Computed values

tetragonal In [#139], decohesion between adjacent (100) planes, body-centred tetragonal structure / r²SCAN (remark: this method missed its lab check; in r2SCAN the structure is unstable, or nearly so, even before it's strained; leaves out plastic flow and lattice trapping) / Griffith mode-I fracture toughness (lowest over the crack front's directions): 0.118 MPa m^0.5 / Griffith mode-I fracture toughness (highest over the crack front's directions): 0.164 MPa m^0.5
hexagonal Ru [#194], decohesion between adjacent (11-20) planes / r²SCAN (remark: this method missed its lab check; r2SCAN probably overstates the clean faces' magnetism; leaves out plastic flow and lattice trapping) / Griffith mode-I fracture toughness (lowest over the crack front's directions): 1.96 MPa m^0.5 / Griffith mode-I fracture toughness (highest over the crack front's directions): 1.97 MPa m^0.5
cubic Al [#225], decohesion between adjacent (311) planes / r²SCAN (remark: this method missed its lab check; leaves out plastic flow and lattice trapping) / Griffith mode-I fracture toughness: 0.53 MPa m^0.5
cubic Al3Sc [#221], decohesion between adjacent (110) planes, L12 structure / r²SCAN (remark: this method missed its lab check; leaves out plastic flow and lattice trapping) / Griffith mode-I fracture toughness (lowest over the crack front's directions): 0.79 MPa m^0.5 / Griffith mode-I fracture toughness (highest over the crack front's directions): 0.80 MPa m^0.5